{"formula": "tetragonal SrMgO2", "sg": "I41/amd", "xc": "G0W0+BSE", "BSE refractive index at 589 nm": 1.916}
{"formula": "tetragonal V2Ru3Zn", "sg": "P4/mmm", "case": "[001] axis strained uniaxially by -0.8%", "xc": "AM05", "DOS near EF (about ±0.2 eV) [states/eV per atom]": 0.672}